Computed values

[PBEsol on HSE06 geometries] Si-I, interstitial W, charge +1, spin 1/2, about C3v symmetry, nucleus: Si with 4 Si at 2.35 to 2.37 Å, 5.93 Å from the atom with the most spin, mean of 3 alike (remark: sensitive to the k-mesh; the isotropic part lacks core polarization): Fermi-contact hyperfine coupling a for silicon-29 = -5.50 MHz, ²⁹Si dipolar hyperfine coupling T (A∥ = a_iso + 2T) = -1.18 MHz